Simulation summary

We ran r2SCAN+rVV10 shifted to the HSE06 gap on CsYSeS (P63mc) and found that its refractive index perpendicular to the c axis at 589 nm is 2.36 and its RI at 589 nm (along c) is 2.29. We ran r2SCAN+U shifted to the HSE06 gap on Fe$_{10}$O$_{11}$F$_9$ (P1) and found that its refractive index n at 36° from [010] (λ = 589 nm) is 1.89, its 589 nm refractive index along an indicatrix axis inclined at 39° to a is 2.15 and its index of refraction at 589 nm for light polarized 16° from the c-axis is 2.19. When lithium thorium tin sulfide (Li$_2$ThSnS$_4$) (P2/m) is calculated with r2SCAN shifted to the HSE06 gap, the refractive index at 589 nm nearly normal to the bc plane is 2.72, the n$_b$(589 nm) is 2.97 and the index of refraction at 589 nm for light polarized 4° from the c-axis is 3.10. When Rb$_2$SrI$_2$Cl$_2$ (I4/mmm) is calculated with r2SCAN+rVV10 shifted to the HSE06 gap, the refractive index perpendicular to the c axis at 589 nm is 1.72 and the RI at 589 nm (along c) is 1.75. We ran r2SCAN+rVV10 shifted to the HSE06 gap on rubidium vanadium sulfide (RbVS$_2$) (C2/c) and found that its index of refraction at 589 nm for light polarized 6° from the c-axis is 2.15, its 589 nm refractive index along an indicatrix axis inclined at 36° to a is 2.43 and its n(589 nm, E nearly ⊥ ac) is 5.09. We ran r2SCAN shifted to the HSE06 gap + SOC on Na4PbF6 (Cmcm) and found that its refractive index at 589 nm for light polarized along a is 1.59, its n$_b$(589 nm) is 1.55 and its RI at 589 nm (along c) is 1.55. We ran r2SCAN+rVV10 shifted to the HSE06 gap on C$_9$H$_{11}$ClN$_2$O (P$\bar{1}$) and found that its 589 nm refractive index along an indicatrix axis inclined at 8° to a is 1.55, its refractive index n at 32° from [010] (λ = 589 nm) is 1.85 and its index of refraction at 589 nm for light polarized 49° from the c-axis is 2.08. We ran r2SCAN+rVV10 shifted to the HSE06 gap on intermetallic CsRbPb$_2$Bi$_2$ (Imm2) and found that its refractive index at 589 nm for light polarized along a is 4.88, its n$_b$(589 nm) is 2.58 and its RI at 589 nm (along c) is 3.69. We ran r2SCAN+rVV10 shifted to the HSE06 gap on C$_{18}$H$_{16}$BrFO$_2$ (P1) and found that its refractive index n at 10° from [010] (λ = 589 nm) is 1.67, its index of refraction at 589 nm for light polarized 41° from the c-axis is 1.79 and its 589 nm refractive index along an indicatrix axis inclined at 47° to a is 1.82. We ran r2SCAN+rVV10 shifted to the HSE06 gap on C$_{11}$H$_8$BrN$_3$O$_3$ (P2$_1$) and found that its index of refraction at 589 nm for light polarized 48° from the c-axis is 1.72, its n$_b$(589 nm) is 1.79 and its 589 nm refractive index along an indicatrix axis inclined at 27° to a is 2.04. We ran r2SCAN+rVV10 shifted to the HSE06 gap on K$_2$CeBr$_4$F$_2$ (C2/m) and found that its index of refraction at 589 nm for light polarized 47° from the c-axis is 1.76, its 589 nm refractive index along an indicatrix axis inclined at 36° to a is 1.99 and its n$_b$(589 nm) is 2.07. We ran r2SCAN+rVV10 shifted to the HSE06 gap on barium tellurite (BaTeO$_3$) (P2$_1$/c) and found that its 589 nm refractive index along an indicatrix axis inclined at 18° to a is 1.97, its n$_b$(589 nm) is 2.01 and its index of refraction at 589 nm for light polarized 22° from the c-axis is 2.05. When Cu$_6$GeWSe$_8$ (P6$_3$mc) is calculated with r2SCAN shifted to the HSE06 gap, the refractive index perpendicular to the c axis at 589 nm is 3.36 and the RI at 589 nm (along c) is 3.38. When rubidium lanthanum plutonium sulfide (Rb$_3$La$_3$PuS$_8$) (R$\bar{3}$m) is calculated with r2SCAN+rVV10 shifted to the HSE06 gap, the refractive index perpendicular to the c axis at 589 nm is 2.36 and the RI at 589 nm (along c) is 2.06. When hexagonal RbMnCl3 (P63/mmc) is calculated with r2SCAN+U+rVV10 shifted to the HSE06 gap, the refractive index perpendicular to the c axis at 589 nm is 1.76 and the RI at 589 nm (along c) is 1.77. Experimentally, it has a refractive index of 1.6923 (hexagonal, at 579.1 nm, in the basal plane) and a refractive index of 1.7014 (hexagonal, at 629 nm, along c). We ran r2SCAN shifted to the HSE06 gap on silver cadmium vanadium oxide (AgCdVO$_4$) (Pnma) and found that its refractive index at 589 nm for light polarized along a is 2.15, its n$_b$(589 nm) is 2.29 and its RI at 589 nm (along c) is 2.21. When PbCl2-type ThS2 (Pnma) is calculated with r2SCAN shifted to the HSE06 gap, the refractive index at 589 nm for light polarized along a is 3.05, the n$_b$(589 nm) is 3.10 and the RI at 589 nm (along c) is 3.07. When cesium tantalum sulfide (CsTaS$_3$) (Pnma) is calculated with r2SCAN+rVV10 shifted to the HSE06 gap, the refractive index at 589 nm for light polarized along a is 2.92, the n$_b$(589 nm) is 2.54 and the RI at 589 nm (along c) is 2.51. When cesium lithium manganese sulfide (Cs$_2$LiMnS$_4$) (Fddd) is calculated with r2SCAN+rVV10 shifted to the HSE06 gap, the refractive index at 589 nm for light polarized along a is 3.00, the n$_b$(589 nm) is 2.69 and the RI at 589 nm (along c) is 2.35. When Rb$_2$Al$_2$P$_2$O (C2/m) is calculated with r2SCAN shifted to the HSE06 gap, the 589 nm refractive index along an indicatrix axis inclined at 19° to a is 2.14, the index of refraction at 589 nm for light polarized 11° from the c-axis is 2.41 and the n$_b$(589 nm) is 2.53. We ran r2SCAN+rVV10 shifted to the HSE06 gap on cesium potassium telluride (CsKTe$_5$) (Cm) and found that its refractive index at 589 nm nearly normal to the bc plane is 2.12, its n$_b$(589 nm) is 4.73 and its index of refraction at 589 nm for light polarized 9° from the c-axis is 4.98. We ran r2SCAN shifted to the HSE06 gap on potassium bismuth cadmium fluoride (KBiCd$_2$F$_8$) (Pmmm) and found that its refractive index at 589 nm for light polarized along a is 1.64, its n$_b$(589 nm) is 1.66 and its RI at 589 nm (along c) is 1.66. When chromium vanadium oxide (CrV$_2$O$_4$) (I4$_1$/a) is calculated with r2SCAN+U shifted to the HSE06 gap, the refractive index perpendicular to the c axis at 589 nm is 3.23 and the RI at 589 nm (along c) is 3.19. When C$_{18}$H$_{32}$N$_4$O$_4$ (P$\bar{1}$) is calculated with r2SCAN+rVV10 shifted to the HSE06 gap, the 589 nm refractive index along an indicatrix axis inclined at 40° to a is 1.51, the 589 nm refractive index along an indicatrix axis inclined at 54° to a is 1.62 and the index of refraction at 589 nm for light polarized 31° from the c-axis is 1.66. When γ-lithium iron(III) oxide (I4$_1$/amd) is calculated with r2SCAN+U shifted to the HSE06 gap, the refractive index perpendicular to the c axis at 589 nm is 2.32 and the RI at 589 nm (along c) is 2.19. In the lab, LiFeO2 (phase not stated) shows a refractive index of 2.14 (at 589 nm) and a refractive index of 2.4 (at 589 nm). When V(SO$_4$)$_2$Cl (C2/m) is calculated with r2SCAN+rVV10 shifted to the HSE06 gap, the refractive index at 589 nm nearly normal to the ab plane is 2.05, the n$_b$(589 nm) is 2.31 and the 589 nm refractive index along an indicatrix axis inclined at 6° to a is 2.39. We ran r2SCAN shifted to the HSE06 gap on K4RaH6 (Cmcm) and found that its refractive index at 589 nm for light polarized along a is 1.74, its n$_b$(589 nm) is 1.71 and its RI at 589 nm (along c) is 1.70. We ran r2SCAN shifted to the HSE06 gap on K$_2$Tl(HF$_2$)F$_4$ (P$\bar{1}$) and found that its refractive index at 589 nm nearly normal to the ab plane is 1.48, its 589 nm refractive index along an indicatrix axis inclined at 21° to a is 1.52 and its refractive index n at 12° from [010] (λ = 589 nm) is 1.55. We ran r2SCAN+rVV10 shifted to the HSE06 gap on C$_8$H$_8$N$_2$O$_2$S$_4$Zn (P$\bar{1}$) and found that its 589 nm refractive index along an indicatrix axis inclined at 32° to a is 1.89, its refractive index n at 14° from [010] (λ = 589 nm) is 1.90 and its index of refraction at 589 nm for light polarized 39° from the c-axis is 2.15. When Na$_2$Lu$_3$(TeO$_3$)$_4$I$_3$ (P2/c) is calculated with r2SCAN shifted to the HSE06 gap, the 589 nm refractive index along an indicatrix axis inclined at 20° to a is 2.26, the index of refraction at 589 nm for light polarized 20° from the c-axis is 2.29 and the n$_b$(589 nm) is 2.29. When C4H6CaN6O8P2 (P21/c) is calculated with r2SCAN+rVV10 shifted to the HSE06 gap, the 589 nm refractive index along an indicatrix axis inclined at 47° to a is 1.60, the n$_b$(589 nm) is 1.60 and the index of refraction at 589 nm for light polarized 14° from the c-axis is 1.70. We ran r2SCAN shifted to the HSE06 gap on BABF (BaAl(BO$_3$)F$_2$) (P$\bar{6}$2c) and found that its refractive index perpendicular to the c axis at 589 nm is 1.64 and its RI at 589 nm (along c) is 1.61.